Calculated properties

cubic Ni3Si in Pm-3m, cubic, migration of a lattice Ni atom into a neighboring V_Ni site, d = 2.45 Å, Δ(x, y, z) = (0.5, 0, 0.5) in fractional coordinates by RPBE (remark: not checked against measurements; not relaxed in its magnetic state) => activation barrier for the jump 0.96 eV
La,Ce-codoped t-HfO2 (P42/nmc) with 12.5% La and 6.25% Ce on the cation sublattice and 3.12% of O sites vacant for charge compensation, cell and ions relaxed to zero stress, single Hf26La4Ce2O62 SQS cell by LDA (remark: the same calculation in r2SCAN+rVV10 missed its lab check; the polar phase is strongly distorted; the tetragonal cell is distorted, and is tetragonal only on average) => energy relative to the polar orthorhombic Pca2_1 phase -12.3 meV per formula unit